First-principles data

## Cu2CeSiGe (I4mm, tetragonal)
DFT (PBEsol) results
magnetic moment: 0.09 μB per atom

## NbTiO4 (I-4m2, tetragonal)
DFT (r2SCAN) results
magnetic moment: 0.13 μB per atom

## Cu3Au-type MnNi3(111) surface, 4.0 Å film
DFT (PBE) results
magnetic moment: 1.39 μB per atom

## Al2NiTi(100) surface (I4/mmm, tetragonal), 6.5 Å film
DFT (r2SCAN) results
remark: doubtful
magnetic moment: 0.34 μB per atom

## Co5AgPd (P21/m)
DFT (PBE) results
magnetic moment: 1.26 μB per atom

## layered perovskite potassium tetrafluoromanganate(II), (001)-oriented surface, 6.6 Å film
DFT (PBEsol) results
magnetic moment: 0.71 μB per atom

## molybdenum, thin film exposing the (110) face, about 9 Å thick, with Fe for the outermost Mo
DFT (PBE) results
magnetic moment: 1.27 μB per atom

## B2 TiCo (Pm-3m), (110) surface, 10.5 Å film
DFT (PBE) results
magnetic moment: 0.16 μB per atom

## NiFe2Co3P4 (Pmm2, orthorhombic)
DFT (PBE) results
magnetic moment: 0.23 μB per atom

## CrPCl (P3m1)
hybrid DFT (HSE06) results
magnetic moment: 0.67 μB per atom

## CrNbO4 (I-4m2)
DFT (PBEsol) results
magnetic moment: 0.49 μB per atom

## L11 NiCu (R-3m), (10-10) surface, 5.7 Å film
AM05 results
magnetic moment: 0.19 μB per atom

## CuCo(11-20) surface (P-6m2, hexagonal), 7.4 Å film
WC results
magnetic moment: 0.81 μB per atom

## chromium silicon telluride, 2D slab
DFT (LDA) results
magnetic moment: 0.60 μB per atom

## VHfSe4 (C2/m, monoclinic), 2D slab, 1 layer
rev-vdW-DF2 results
magnetic moment: 0.19 μB per atom

## H4MnO2Cl2 (C2/m)
revTPSS results
remark: not the ground state
magnetic moment: 0.56 μB per atom